- TaNiCuSi2 [I-4m2]: HISS (remark: without LO-TO splitting) maximum zone-center phonon frequency (no LO-TO splitting) 596 cm-1